DFT results

formula; space group; case; theory; remark; result; observed
PdTeSe; P2₁/m; -; hybrid DFT (HSE06); doubtful: it includes the strain energy of another functional's geometry; energy of formation -0.3 eV/atom; -
Ti2Ir2BiSb; P-4m2; -; DFT (LDA); doubtful; mean electron mass 0.66 m_e; -
CuF3; P6322; -1% biaxial strain in the (10-10) plane; DFT (r2SCAN); -; lowest optical phonon at the zone centre (negative if imaginary) 169.0 cm⁻¹; -
Rh₂Cr; P6₃/mmc; +2% equibiaxial strain in (11-20); DFT (PBEsol); -; volume 13 Å³/atom; -
Ca2FeWO6; Fm-3m; -; PET-OMat-S (machine-learned potential); -; lowest optical phonon at the zone centre (negative if imaginary) -205.8 cm⁻¹; -
Zn₂HgCdSe₄; Cm; [100] axis strained uniaxially by +1%; hybrid DFT (HSE06); -; "longest distance from Cd to its first shell of neighbours 2.649 Å; mean transverse strain -0.322 %"; -
Cd₂SrBa₂; P-3m1; -; MACE-MPA-0 (machine-learned potential); -; volume 43 Å³/atom; -
lime (calcium oxide); -; under +1.8% shear between [110] and [001]; DFT (PBEsol); -; "lowest optical phonon at the zone centre (negative if imaginary) 271.8 cm⁻¹; mean electronic relative permittivity 3.856; long-wavelength refractive index (mean over directions) 1.964"; "unstrained CaO (NaCl type, Fm-3m): electronic permittivity = 3.28; unstrained CaO (lime, Fm-3m): refractive index = 1.84 (average index)"
Hf₂N₂Se; P6₃/mmc; +0.75% equibiaxial strain in (0001); PET-OMat-S (machine-learned potential); -; "energy relative to the unstrained cell 1.798 meV/atom; mean in-plane stress, positive in tension 2.602 GPa"; -
TiMoS3Se; P3m1; +1.5% uniaxial strain along [11-20]; BEEF-vdW; -; "density of states within about 0.2 eV of the Fermi level 0.386 states/eV per atom; energy relative to the unstrained cell 1.834 meV/atom; uniaxial stress, positive in tension 1.953 GPa"; -
ZrSn5N8; R-3m; -; DFT (PBEsol); -; "elastic constant C13 104.4 GPa; elastic constant C33 311.4 GPa; elastic constant C44 82.20 GPa; Poisson's ratio (Hill average) 0.282; longitudinal speed of sound in a polycrystal 6.516 km/s; transverse speed of sound in a polycrystal 3.590 km/s"; -
CdRbCs₂F₆; C2/m; -; DFT (r2SCAN); -; density of states within about 0.2 eV of the Fermi level 0.877 states/eV per atom; -
Ca2Bi2AlBO8; Cm; -; DFT (r2SCAN); -; "density 5.601 g/cm³; mean distance to the nearest neighbour 1.779 Å; lattice constant a 10.18 Å; lattice constant b 5.284 Å; lattice constant c 8.033 Å; β of the conventional cell 114.4 °"; -
ZnCuNiY; R3m; -; DFT (r2SCAN); -; "density of states within about 0.2 eV of the Fermi level 0.543 states/eV per atom; mean Fermi velocity 5.488 10⁵ m/s; Drude plasma energy (mean over directions) 5.603 eV; Drude plasma energy (in the basal plane) 6.263 eV; Drude plasma energy (along c) 3.966 eV; resistivity times mean free path, ρλ (mean over directions) 10.00 10⁻¹⁶ Ω m²"; -
Ga₃BP₄; P-4m2; -; PET-OMAD-S (machine-learned potential); without LO-TO splitting; top optical phonon 633 cm-1; -
GaAl₂InP₂Sb₂; Pm; cell parameters taken from InAl₂GaAs₂Sb₂; DFT (r2SCAN); -; theoretical band gap 0.4 eV; -